Calculated properties

cubic potassium monoxide (K2O) (space group Fd-3m, no. 227) was studied in DD-RSH-CAM, where its calculated DD-RSH-CAM direct–fundamental gap difference E_g,dir − E_g equals 0.00 eV.
Within r2SCAN+U, monoclinic CoZrRuO6 (space group P21, no. 4) (remark: the magnetic order is undecided) is found to have a maximum atomic magnetic moment μ_max of 1.36 μ_B and a spontaneous magnetization of 0.00 T.
monoclinic LuYMgSnO6 (space group Pc, no. 7) was studied in r2SCAN, where its compression modulus equals 163 GPa.
Within r2SCAN, orthorhombic Fe32AsSe8S23 (space group Cmm2, no. 35) is found to have a maximum atomic magnetic moment μ_max of 2.97 μ_B.